formula	space group	case	method	remark	mean electron effective mass [m_e]
AuBSe2	I-42d	-	r2SCAN+D3(BJ)-ATM+SOC	-	0.10
Ga₂Te₅	I4/m	uniaxially strained by +3% along [100], zero transverse strain	DFT-LDA	doubtful	0.19
Mg₃Zn₃Se₅Te	P3m1	-	r²SCAN	-	0.17
CAuClSe	Cmcm	(010) plane strained biaxially by -1%	r2SCAN+D3(BJ)	doubtful	0.90